{"formula": "single Mo adatom on Al(111) with Mg in a quarter of its top layer", "xc": "transition-state theory on r2SCAN+rVV10", "remark": "not checked against measurements; the adatom is metastable, as it's lower once it enters or rearranges the surface; functionals disagree on its spin; the added element's arrangement is assumed", "rate per path of hopping in the easiest direction (25 °C) [s⁻¹]": 140, "rate per path of hopping in the easiest direction (100 °C) [s⁻¹]": 17000, "rate per path of hopping in the easiest direction (250 °C) [s⁻¹]": 3.9e+06, "rate per path of hopping in the easiest direction (400 °C) [s⁻¹]": 8e+07}
{"formula": "zincblende Si0.5Ge0.5", "case": "Au incorporated on the Si sublattice (Au_Si), ordered alloy, lowest-energy configuration for each charge state", "xc": "HSE06 hybrid DFT", "remark": "the spin is unsure; not checked against measurements", "change in formation energy at a hydrostatic volume change of -1.5% (charge -1, Fermi level at the valence band top) [meV]": 40, "change in formation energy at a hydrostatic volume change of +1.5% (charge -1, Fermi level at the valence band top) [meV]": -41, "change in formation energy at -2% biaxial strain in the (001) plane in the most favourable orientation (charge -1, Fermi level at the valence band top) [meV]": -208, "change in formation energy at +2% biaxial strain in the (001) plane in the most favourable orientation (charge -1, Fermi level at the valence band top) [meV]": -539, "change in formation energy at -1% strain under uniaxial stress along [110] in the most favourable orientation (charge -1, Fermi level at the valence band top) [meV]": -108, "change in formation energy at +1% strain under uniaxial stress along [110] in the most favourable orientation (charge -1, Fermi level at the valence band top) [meV]": -130}